At the DD-PBE0 + transition-state theory with r2SCAN prefactors level, low-density a-InGaZnO4 containing one V_O, ρ = 4.75 g cm⁻³ (structure 2, 168 atoms per cell) (remark: a learned potential made the glass; not checked against measurements; the highest saddle's energy is only estimated) shows an activation energy of the defect's diffusivity (charge +2, 100 to 400 °C) of 1.97 eV and a log10 of the diffusivity's Arrhenius prefactor in cm²/s (charge +2, 100 to 400 °C) of 0.0.